| Compound | Space group | System | Functional | Surface energy [J/m^2] |
|---|---|---|---|---|
| MgSr₂TeO₆ | C2/m, #12 | (20-1) face | r2SCAN | 1.42 |
| Mn₄Pt₁₀ZnGe (manganese platinum zinc germanide) | P2/m, #10 | (014) face | r2SCAN | 1.60 |